Computed values

* Bi2 Cu1 Ni1 [No. 164]: r2SCAN meta-GGA reflectance at 450 nm 63 %, reflectance at 550 nm 66 %, reflectance at 633 nm 70 %, reflectance at 650 nm 70 %
* Mo2Fe3Ni [P63/mmc]: r2SCAN meta-GGA reflectance at 450 nm 63 %, reflectance at 550 nm 63 %, reflectance at 633 nm 63 %, reflectance at 650 nm 63 %
* Al1 Cu1 Y2 [No. 225]: r2SCAN meta-GGA reflectance at 450 nm 45 %, reflectance at 550 nm 44 %, reflectance at 633 nm 51 %, reflectance at 650 nm 52 %
* P2 Ru4 Y1 [No. 136]: r2SCAN meta-GGA reflectance at 450 nm 55 %, reflectance at 550 nm 59 %, reflectance at 633 nm 62 %, reflectance at 650 nm 62 %
* OsSi [Pm-3m]: r2SCAN meta-GGA reflectance at 450 nm 41 %, reflectance at 550 nm 35 %, reflectance at 633 nm 27 %, reflectance at 650 nm 26 %
* La2 Ni2 Zn1 [No. 65]: r2SCAN meta-GGA reflectance at 450 nm 57 %, reflectance at 550 nm 60 %, reflectance at 633 nm 62 %, reflectance at 650 nm 62 %
* Sc3Sb2Te [P63/mmc]: r2SCAN+rVV10 reflectance at 450 nm 41 %, reflectance at 550 nm 39 %, reflectance at 633 nm 36 %, reflectance at 650 nm 35 %
* Y2Mg7 [Cmcm]: r2SCAN meta-GGA reflectance at 450 nm 62 %, reflectance at 550 nm 66 %, reflectance at 633 nm 70 %, reflectance at 650 nm 70 %
* Pt1 S1 Zr3 [No. 63]: r2SCAN meta-GGA reflectance at 450 nm 48 %, reflectance at 550 nm 57 %, reflectance at 633 nm 58 %, reflectance at 650 nm 58 %
* MnNi2Ga2 [P-3m1]: r2SCAN meta-GGA reflectance at 450 nm 44 %, reflectance at 550 nm 44 %, reflectance at 633 nm 52 %, reflectance at 650 nm 52 %
* Ag3 Ga2 In2 [No. 12]: r2SCAN meta-GGA reflectance at 450 nm 76 %, reflectance at 550 nm 74 %, reflectance at 633 nm 75 %, reflectance at 650 nm 74 %
* Ag2 Au3 [No. 83]: r2SCAN meta-GGA reflectance at 450 nm 37 %, reflectance at 550 nm 86 %, reflectance at 633 nm 93 %, reflectance at 650 nm 93 %
* Ce1 Na5 O4 [No. 12]: r2SCAN+U reflectance at 450 nm 7 %, reflectance at 550 nm 15 %, reflectance at 633 nm 13 %, reflectance at 650 nm 13 %
* Sc4Au2ZnGa [R-3m]: r2SCAN meta-GGA reflectance at 450 nm 43 %, reflectance at 550 nm 41 %, reflectance at 633 nm 40 %, reflectance at 650 nm 39 %
* Ag6 Sn6 Sr1 [No. 71]: r2SCAN meta-GGA reflectance at 450 nm 67 %, reflectance at 550 nm 69 %, reflectance at 633 nm 68 %, reflectance at 650 nm 68 %
* Ga1 Mg2 Sr1 [No. 63]: r2SCAN meta-GGA reflectance at 450 nm 69 %, reflectance at 550 nm 67 %, reflectance at 633 nm 64 %, reflectance at 650 nm 63 %
* Bi1 Ga1 La4 N1 [No. 63]: r2SCAN+rVV10 reflectance at 450 nm 40 %, reflectance at 550 nm 41 %, reflectance at 633 nm 42 %, reflectance at 650 nm 43 %
* Cu1 Ge3 La2 Pt4 [No. 115]: r2SCAN meta-GGA reflectance at 450 nm 46 %, reflectance at 550 nm 46 %, reflectance at 633 nm 48 %, reflectance at 650 nm 47 %
* YSc2Au4In [R-3m]: r2SCAN meta-GGA reflectance at 450 nm 46 %, reflectance at 550 nm 56 %, reflectance at 633 nm 62 %, reflectance at 650 nm 62 %
* La2NiIr [P21/m]: r2SCAN meta-GGA reflectance at 450 nm 54 %, reflectance at 550 nm 58 %, reflectance at 633 nm 59 %, reflectance at 650 nm 59 %
* Hf1 Mo2 [No. 139]: r2SCAN meta-GGA reflectance at 450 nm 59 %, reflectance at 550 nm 59 %, reflectance at 633 nm 59 %, reflectance at 650 nm 58 %
* Al1 Au6 Mg2 [No. 136]: r2SCAN meta-GGA reflectance at 450 nm 71 %, reflectance at 550 nm 79 %, reflectance at 633 nm 82 %, reflectance at 650 nm 82 %
* Ge4 La2 Ni1 Zn3 [No. 115]: r2SCAN meta-GGA reflectance at 450 nm 50 %, reflectance at 550 nm 58 %, reflectance at 633 nm 60 %, reflectance at 650 nm 61 %
* ScNb2Ru5B2 [Cmmm]: r2SCAN meta-GGA reflectance at 450 nm 57 %, reflectance at 550 nm 56 %, reflectance at 633 nm 57 %, reflectance at 650 nm 56 %
* Au1 Cu3 Sn1 [No. 198]: r2SCAN meta-GGA reflectance at 450 nm 61 %, reflectance at 550 nm 76 %, reflectance at 633 nm 81 %, reflectance at 650 nm 81 %
* In1 Ru5 Y6 [No. 65]: r2SCAN meta-GGA reflectance at 450 nm 39 %, reflectance at 550 nm 44 %, reflectance at 633 nm 54 %, reflectance at 650 nm 56 %
* Pd3 Pt1 Sc4 [No. 166]: r2SCAN meta-GGA reflectance at 450 nm 20 %, reflectance at 550 nm 41 %, reflectance at 633 nm 61 %, reflectance at 650 nm 64 %
* La8Al2Si [C2/m]: r2SCAN meta-GGA reflectance at 450 nm 62 %, reflectance at 550 nm 63 %, reflectance at 633 nm 63 %, reflectance at 650 nm 63 %
* LaMg2Ru [Pnma]: r2SCAN meta-GGA reflectance at 450 nm 52 %, reflectance at 550 nm 53 %, reflectance at 633 nm 50 %, reflectance at 650 nm 50 %
* ordered Hf0.5Zr0.5Rh [No. 63]: r2SCAN meta-GGA reflectance at 450 nm 41 %, reflectance at 550 nm 48 %, reflectance at 633 nm 53 %, reflectance at 650 nm 54 %
* Sc4Pt5 [P63/mcm]: r2SCAN meta-GGA reflectance at 450 nm 52 %, reflectance at 550 nm 54 %, reflectance at 633 nm 58 %, reflectance at 650 nm 60 %
* La4 Y3 [No. 139]: r2SCAN meta-GGA reflectance at 450 nm 64 %, reflectance at 550 nm 61 %, reflectance at 633 nm 60 %, reflectance at 650 nm 61 %